DFT results

Mn3Fe3Si2P (space group P-62m), transition: Curie; PBE force theorem; Curie-Weiss temperature by the force theorem 1253 K; magnon bandwidth by the force theorem 604 meV; spin-wave stiffness by the force theorem 368 meV Å²
HfZrFe4 (space group F-43m), transition: Curie; PBE force theorem; Curie-Weiss temperature by the force theorem 1285 K; magnon bandwidth by the force theorem 534 meV; spin-wave stiffness by the force theorem 573 meV Å²
Mn3CN (space group I4mm), transition: Néel; PBE force theorem; Curie-Weiss temperature by the force theorem -365 K; magnon bandwidth by the force theorem 321 meV; magnon speed by the force theorem 40.6 km/s
Rb2MnCl5 (space group P4/mmm), transition: Néel; PBE force theorem; Curie-Weiss temperature by the force theorem -394 K; magnon bandwidth by the force theorem 58 meV; magnon speed by the force theorem 43.2 km/s
antiperovskite Co3PdN, transition: Curie; PBE force theorem; Curie-Weiss temperature by the force theorem 971 K; magnon bandwidth by the force theorem 382 meV; spin-wave stiffness by the force theorem 435 meV Å²
BaLaFe7 (space group R-3m), transition: Curie; PBE force theorem; Curie-Weiss temperature by the force theorem 1420 K; magnon bandwidth by the force theorem 483 meV; spin-wave stiffness by the force theorem 233 meV Å²
NbMnAs (space group P-62m), transition: Curie; PBE force theorem; Curie-Weiss temperature by the force theorem -586 K
Ca2Ni17 (space group R-3m), transition: Curie; PBE force theorem; Curie-Weiss temperature by the force theorem 308 K; magnon bandwidth by the force theorem 400 meV; spin-wave stiffness by the force theorem 582 meV Å²
PbFeF7 (space group C2/m), transition: Néel; PBE force theorem; Curie-Weiss temperature by the force theorem -455 K; magnon bandwidth by the force theorem 38 meV; magnon speed by the force theorem 22.2 km/s
TiFe3Co4 (space group Im-3m), transition: Curie; PBE force theorem; Curie-Weiss temperature by the force theorem 1445 K; magnon bandwidth by the force theorem 867 meV; spin-wave stiffness by the force theorem 461 meV Å²
NiFeO(PO4) (space group C2/c), transition: Néel; PBE force theorem; Curie-Weiss temperature by the force theorem -757 K; magnon bandwidth by the force theorem 133 meV; magnon speed by the force theorem 60.0 km/s
Mn2Fe2Co3Ni (space group P4/mmm), transition: Curie; PBE force theorem; Curie-Weiss temperature by the force theorem 1526 K; magnon bandwidth by the force theorem 942 meV; spin-wave stiffness by the force theorem 467 meV Å²
L12 Fe3Pt, transition: Curie; PBE force theorem; Curie-Weiss temperature by the force theorem 972 K; magnon bandwidth by the force theorem 266 meV; spin-wave stiffness by the force theorem 229 meV Å²
Tl2MnPdF6 (space group P4/mmm), transition: Néel; PBE force theorem; Curie-Weiss temperature by the force theorem -288 K; magnon bandwidth by the force theorem 443 meV; magnon speed by the force theorem 32.6 km/s
MnNi6CuH2 (space group Fm-3m), transition: Curie; PBE force theorem; Curie-Weiss temperature by the force theorem 333 K; magnon bandwidth by the force theorem 47 meV; spin-wave stiffness by the force theorem 130 meV Å²
Sr2NiFeO6 (space group Fm-3m), transition: Curie; PBE force theorem; Curie-Weiss temperature by the force theorem 332 K; magnon bandwidth by the force theorem 46 meV; spin-wave stiffness by the force theorem 155 meV Å²